DFT results

## hydroxylated monoclinic HfO2(-111), with 2.3 terminal OH and 2.3 bridging OH per nm², reaction O-SiH(NMe2)2* + H2O → O-SiH(NMe2)(OH)* + HNMe2 (co-reactant's ligand exchange; following O-H* + SiH(NMe2)3 → O-SiH(NMe2)2* + HNMe2; the grafted Si is bonded to one O of the surface), simulation box cross-sectional area: 1.31 nm2
r2SCAN+rVV10 results
position of the slab's highest filled level on the vacuum scale prior to the reaction step: -5.19 eV
vacuum-referenced LUMO level of the slab prior to the reaction: -1.62 eV
surface-normal dipole of the simulation cell at the TS minus that of the surface before reaction (positive outwards): 0.05 e Å